[PBEsol+D3(BJ)] Ba4Sr4SiGe3 (space group P-43m) (remark: doubtful: it includes the strain energy of another functional's geometry): enthalpy of mixing ΔH_mix from the F-43m end members BaSrSi and BaSrGe = 0.216 meV per atom